Pt4GeSi3 (Pm); r2SCAN (remark: doubtful: it includes the strain energy of another functional's geometry); formation energy -0.63 eV per atom
AgCu₂Zr (No. 225); MACE-MPA-0 (machine-learned potential); formation energy -0.08 eV per atom
VNbLi₈K₂O₁₀ (No. 1); PBEsol; formation energy -2.24 eV per atom
Au3Cu3Sn5Sb (P3m1); PBEsol; formation energy -0.14 eV per atom
NbHfN₂ (No. 187); PET-OMat-S (machine-learned potential); formation energy -1.42 eV per atom
HfSi₅C₃Ge₃ (No. 6); r2SCAN (remark: doubtful: it includes the strain energy of another functional's geometry); formation energy 0.24 eV per atom
HfZrNb2O8 (P422); PBE; formation energy -2.91 eV per atom
CrVO4 (Cmmm), started as Cmmm; rSCAN (remark: doubtful: it includes the strain energy of another functional's geometry); formation energy -2.44 eV per atom
Ca₂AsCl (No. 156); LDA (remark: doubtful: it includes the strain energy of another functional's geometry); formation energy -1.75 eV per atom
VZrSr₂O₆ (No. 123); LAK (remark: doubtful: it includes the strain energy of another functional's geometry); formation energy -3.33 eV per atom
PtCoFe₂ (No. 10); PET-OMat-S (machine-learned potential); formation energy -0.05 eV per atom
SbNbC2 (P63mc); r2SCAN (remark: doubtful: it includes the strain energy of another functional's geometry); formation energy 0.60 eV per atom